Simulation summary

Q: What does r2SCAN meta-GGA give for Sr2YN2 (P-3m1)?
A: The average volume per atom is 22 Å3/atom.

Task: estimate the the Boltzmann equation for a metal (r²SCAN, scaled by Ziman's formula, with PBEsol's spin-orbit correction) result for MgNi2Sn (No. 225) (spin-orbit: if heavy).
Answer: phonon-limited resistivity at 77 K from the Ziman formula (r2SCAN, including any spin-orbit correction) 1.62 uOhm cm

Q: What does HSE06 hybrid DFT give for N6Ta3Y (No. 11)?
A: The calculated Eg (direct) is 1.30 eV.

Task: estimate the r2SCAN meta-GGA result for GaN3Nb4 (No. 194).
Answer: modulus of rigidity (G) 117 GPa and tensile modulus 304 GPa

Q: What does r²SCAN+U give for CuLi2O4Ti (No. 12)?
A: The net magnetization is 0.0 μB per atom.

Q: What does r2SCAN meta-GGA give for MgN6Ta2Ti2 (No. 5)?
A: The transparency bandwidth above the lowest plasmon energy is 0.00 eV, the hyperbolic bandwidth is 0.00 eV, the chroma C* is 11, the lightness L* is 58, the a* (+ red, − green) is -7 and the yellowness (b*) is -9.

Task: estimate the r2SCAN meta-GGA result for C13PSi12 (No. 82).
Answer: ΔR between polarizations at 633 nm 0 points, imaginary part of the interband dielectric function averaged over 800–2500 nm 0.3, ⟨σ_abs⟩/V over the 700–1350 nm band for a small sphere in H₂O 19.5 μm² per μm³ and ⟨σ_abs⟩/V over the 400–700 nm band for a small sphere in H₂O 2.1 μm² per μm³

Q: What does r2SCAN meta-GGA give for a (10-10)-oriented LuP2Ta surface (No. 194)?
A: The electron work function is 3.5 eV.

Q: What does r²SCANh give for As6Mg3Si5 (No. 146)?
A: The ε(0) is 10.

Q: What does r2SCAN meta-GGA give for a (11-22)-oriented BiLu surface (No. 187)?
A: The surface energy γ is 0.6 J/m².

Q: What does r2SCAN meta-GGA give for Au16Ca9La6Li10Mg4Te15 (No. 123)?
A: The bulk modulus B0 is 49 GPa.

Task: estimate the TASK result for BMg2N3Zn (No. 194).
Answer: excess of the minimum direct energy gap over Eg (DFT, TASK functional) 0.00 eV